HSE06 run on YAlTeO6 in P312, trigonal finished: theoretical band gap = 5.7 eV